[r2SCAN+rVV10] PtCoO2(0001) [R-3m]/AlN(11-20) [P6_3mc]: shortest interfacial contact distance = 2.09 Å, dipole-induced potential shift at the interface = 0.208 eV
[r2SCAN+rVV10] CuAl2(211) [I4/mcm]/Bi2O2Se(112) [I4/mmm]: shortest interfacial contact distance = 1.77 Å, dipole-induced potential shift at the interface = 0.493 eV
[r2SCAN+rVV10] NiSi2(111) [Fm-3m]/TiO2(100) [P4_2/mnm], lattice match 4: shortest interfacial contact distance = 1.67 Å, dipole-induced potential shift at the interface = -0.949 eV
[r2SCAN+rVV10] ZrTe2(0001) [P-3m1]/LaFeO3(110) [Pnma]: shortest interfacial contact distance = 3.28 Å, dipole-induced potential shift at the interface = 0.845 eV
[r2SCAN+rVV10] MoSi2(101) [I4/mmm]/NaNO3(0001) [R-3c]: shortest interfacial contact distance = 1.61 Å, dipole-induced potential shift at the interface = 1.55 eV
[r2SCAN+rVV10] Nb5B6(010) [Cmmm]/AlAs(110) [F-43m]: shortest interfacial contact distance = 2.56 Å, dipole-induced potential shift at the interface = -0.536 eV
[r2SCAN+rVV10] ZrGe2(010) [Cmcm]/SnTe(110) [Fm-3m]: shortest interfacial contact distance = 2.79 Å, dipole-induced potential shift at the interface = -0.538 eV
[r2SCAN+rVV10] IrP3(100) [Im-3]/MgAl2O4(100) [Fd-3m]: shortest interfacial contact distance = 1.63 Å
[r2SCAN+rVV10] ZrSiS(001) [P4/nmm]/GaP(100) [F-43m]: shortest interfacial contact distance = 2.71 Å, dipole-induced potential shift at the interface = -0.332 eV
[r2SCAN+rVV10] VP(10-10) [P6_3/mmc]/SrTe(100) [Fm-3m]: shortest interfacial contact distance = 2.86 Å, dipole-induced potential shift at the interface = 0.938 eV
[r2SCAN+rVV10] Mo(111) [Im-3m]/Sr3P4(010) [Fdd2]: shortest interfacial contact distance = 2.37 Å, dipole-induced potential shift at the interface = 1.34 eV
[r2SCAN+rVV10] LiPb(01-12) [R-3m]/AgAlS2(101) [I-42d]: shortest interfacial contact distance = 2.38 Å, dipole-induced potential shift at the interface = -0.955 eV